[DFT (r2SCAN)] ZnVPO6 (Cm): volume per atom = 11.6 A^3/atom
[PBEsol+SOC] Mg-Gd-Pt compound Mg2GdPt9 (R-3m), with the lattice vectors of Mg2GdNi9: electronic density of states near the Fermi level (within about 0.4 eV) = 0.489 states/eV per atom, largest atomic spin magnetic moment = 6.685 μB, largest absolute orbital contribution to an atom's magnetic moment = 0.057 μB
[MACE-MPA-0 (machine-learned potential)] CdSnGe2P3As (P1): modulus of rigidity (Hill average) = 14.34 GPa, Young's modulus (Voigt–Reuss–Hill average) = 38.32 GPa, ν_H = 0.336, polycrystalline longitudinal sound velocity = 3.501 km s⁻¹, transverse elastic wave velocity in the polycrystal = 1.738 km s⁻¹, θ_D from elastic constants = 201.9 K
[vdW-DF3-opt2] Ge3Bi2Te6 (R-3m), applied [1-100]–[0001] shear of +5.4% (remark: doubtful): hole conductivity effective mass (directional harmonic mean) = 0.166 m₀
[evGW@r2SCAN] CuHg2AlTe4 (copper mercury aluminum telluride) (Pmn2_1), -3% [100] uniaxial strain: optical absorption threshold at 10 per micron = 1.934 eV, reflectivity at 589 nm = 37.29 %, refractive index n (λ = 589 nm) = 3.930, extinction coefficient k at 589 nm = 0.874, refractive index n (λ = 193 nm) = 1.556, extinction coefficient k at 193 nm = 2.085
[MS2] cubic lead scandium tantalum oxide (Fm-3m) (remark: doubtful: it includes the strain energy of another functional's geometry): ΔE_f = -2.35 eV atom⁻¹
[DFT (r2SCAN)] Ag2TiS2Te (Cmc21): ΔE_f = -0.61 eV atom⁻¹
[hybrid DFT (HSE06)] Sr2Mg2ZnCu3Si4 (Cm): calculated E_g = 0.00 eV
[TASK] Ga4AsBi3 (P-43m): reflectivity at 589 nm = 37.97 %, refractive index n (λ = 589 nm) = 3.426, extinction coefficient k at 589 nm = 1.583, refractive index n (λ = 193 nm) = 1.208, extinction coefficient k at 193 nm = 2.283
[DFT (PBEsol)] Mn-Fe-Pt compound Mn2Fe5Pt3 (P2/m) (remark: doubtful): electronic density of states near the Fermi level (within about 0.2 eV) = 0.951 states/eV per atom, spin polarisation of the electronic states near the Fermi level = 5.14 %, largest atomic spin magnetic moment = 2.759 μB
[LAK] Hf-Fe-Al compound Hf3Fe4Al (R-3m): electronic density of states near the Fermi level (within about 0.2 eV) = 0.542 states/eV per atom
[hybrid DFT (HSE06)] NaBaPbNbO6 (F-43m): calculated lowest direct band-gap energy E_dir = 3.211 eV
[DFT (r2SCAN)] TaRh3B (tantalum rhodium boride) (Pm-3m), with the lattice vectors of HfRh3B: bulk elastic modulus = 242 GPa
[DFT (r2SCAN)] Mg5BeS3Se3 (P3m1): hole conductivity effective mass (directional harmonic mean) = 0.762 m₀
[PBE0] C6H10Br2N2Pt (P2_1/c): calculated E_g = 4.73 eV
[DFT (PBEsol)] ordered Cd0.25Mg0.75O (R-3m): ΔE_f = -2.31 eV atom⁻¹
[N12] ordered Cs2NaSb0.5P0.5 (P-6m2): elastic constant C11 = 12.03 GPa, elastic constant C12 = 19.03 GPa, elastic constant C13 = 7.16 GPa, elastic constant C33 = 5.50 GPa, elastic constant C44 = 8.12 GPa
[MACE-MPA-0 (machine-learned potential)] ordered RhPdSb0.5As0.5 (P4mm): lowest optical phonon frequency at Γ (imaginary shown as negative) = 44.40 1/cm
[DFT (r2SCAN)] C16H4F6P2S2 (P-1): electron effective mass m* = 3.55 m₀
[BEEF-vdW] Cs2ScAgH6 (cesium scandium silver hydride) (Fm-3m): electron effective mass m* = 1.60 m₀
[DFT (PBEsol)] Sr2NbN3 (C2/c), +2% biaxial strain in the (001) plane: calculated E_g = 2.31 eV
[DFT (r2SCAN)] TiSnTaS6 (titanium tin tantalum sulfide) (P3m1) (remark: doubtful: it includes the strain energy of another functional's geometry): ΔE_f = -1.05 eV atom⁻¹
[HSE12] ilmenite-type ZnSiO3 (R-3): calculated E_g = 6.45 eV
[DFT (LDA)] Sn2CdO2I2 (C2/m): ΔE_f = -1.22 eV atom⁻¹
[DFT (PBEsol)] K2Au2TiSe4 (potassium gold titanium selenide) (C222): electron effective mass m* = 0.36 m₀
[hybrid DFT (HSE06)] Al4Co5 (I4/mmm), on the lattice of Fe4Co5: calculated E_g = 0.00 eV
[DFT (r2SCAN)] Mo-Ir-Co compound Mo2Ir3Co3 (Pm), uniaxial [100] strain of +1.5%, laterally clamped: electronic density of states near the Fermi level (within about 0.2 eV) = 0.464 states/eV per atom, spin polarisation of the electronic states near the Fermi level = 16.37 %, largest atomic spin magnetic moment = 1.468 μB, energy difference ΔE with respect to the unstrained lattice = 3.977 meV per atom, uniaxial tensile stress (negative in compression) = 6.677 GPa
[DFT (LDA)] Ta4CrW3N4 (tantalum chromium tungsten nitride) (I4mm): electronic density of states near the Fermi level (within about 0.4 eV) = 0.303 states/eV per atom
[DFT (PBEsol)] Tl2CdGeS4 (I-42m): volume per atom = 24.0 A^3/atom
[PBEsol+SOC] LiSmPd2P2 (P-3m1), -2.4% uniaxial strain along [1-100]: net magnetization = 0.91 μB per atom
[MACE-MPA-0+D3(BJ) (machine-learned potential)] Ta4Ir5As5 (tantalum iridium arsenide) (I-4) (remark: without LO-TO splitting): ω_max(Γ) = 209 1/cm
[DFT (PBEsol)] Mg4Zn3O7 (magnesium zinc oxide) (R3m), biaxial ε_∥ = -1.5%, (11-20) plane: volume per atom = 9.3 A^3/atom